First-principles data

According to rev-vdW-DF2, Zn(C2H5)2 on Mo(110) in the presence of preadsorbed Cp (2.3 × 10¹⁴ cm⁻²) (1.75 nm² cell) has a net Bader charge on the adsorbate of -0.49 e, a work function change on adsorption of 0.27 eV and a highest harmonic wavenumber of the adsorbate of 2985 cm-1.
According to rev-vdW-DF2, CH3CHC adsorbed on Rh(100) has a net Bader charge on the adsorbate of -0.35 e, a work function change on adsorption (one adsorbate per 1.16 nm²) of -0.41 eV and a highest harmonic wavenumber of the adsorbate of 2999 cm-1.